Computed values

formula & system & functional & remark & peak cross-section of the O K-edge absorption (1st of 2 peaks) [Mb] & peak cross-section of the O K-edge absorption (2nd of 2 peaks) [Mb] \\
\hline
a-In-Ga-O (cation ratio In:Ga = 1:2) & O atom (neighbours Ga at 1.83 Å (which has 4 O), Ga at 1.85 Å (4 O), In at 2.53 Å (6 O); 2.79 Å from the defect) at an O vacancy (charge +2; the missing O was bonded to 1 In and 3 Ga; nearest metals Ga at 1.8 Å, Ga at 2.3 Å, In at 2.8 Å, Ga at 3.2 Å and Ga at 3.5 Å), 1 eV broadening applied, energy calibrant: measured ZnO peak & LAK with a full core hole on r2SCAN geometries & not checked against measurements; a learned potential made the glass & 1.03 & 0.92 \\